Computed values

- reaction Ru(C6H6)(chd)* → Ru(cyclo[CCHCHCHCHCH])(chd)* + H* on Al-terminated RuAl(100) precovered with 6.2 CH3 per nm², 1.61 nm² cell, chd: 1,3-cyclohexadiene: harmonic transition-state theory on RPBE//rev-vdW-DF2 (remark: the barrier may be too high, as the path starts above the reactants' lowest state; may be too fast, as any rise to the separated fragments isn't counted; the reactant is unbound in this method, so this means little) decadic logarithm of the forward rate coefficient in s⁻¹ at 200 °C -23.3, decadic logarithm of the forward rate coefficient in s⁻¹ at 300 °C -17.1, decadic logarithm of the forward rate coefficient in s⁻¹ at 400 °C -12.7
- an adlayer of C2H4 on Rh(100), 1.16 nm² cell: optB88-vdW//rev-vdW-DF2 average binding energy per adsorbate at 0.9 per nm², with negative meaning bound -1.40 eV, average binding energy per adsorbate at 1.7 per nm², with negative meaning bound -1.39 eV, average binding energy per adsorbate at 2.6 per nm², with negative meaning bound -1.38 eV, average binding energy per adsorbate at 3.4 per nm², with negative meaning bound -1.37 eV, average binding energy per adsorbate at 4.3 per nm², with negative meaning bound -1.35 eV, average binding energy per adsorbate at 5.2 per nm², with negative meaning bound -1.26 eV
- B4C (space group Cm, #8), Ar_i: r2SCAN with HSE06 band edges (remark: the carriers may be the host's own; a lower state may be missing; the guest may have taken a host atom's site; the host's gap may be too narrow) (+2/0) CTL above the VBM 1.59 eV, (+2/0) CTL below the CBM 2.20 eV, (0/-2) CTL above the VBM 3.04 eV, (0/-2) CTL below the CBM 0.76 eV
- (110)Si/SiO2 structure, Si atom (bonded to 3 Si at 2.33 to 2.38 Å; 2.1 Å from the defect's centre; 3.0 Å into the Si from the interface) at a Si vacancy (charge -2; 2.9 Å into the Si from the interface) in a stack: HSE06 ΔSCF (remark: atoms' shifts narrowly missed their lab check; one small model of the interface; the frozen core made Si's shifts 12% too large in test molecules) Si 2p chemical shift relative to the same atom in the absence of the defect -1.34 eV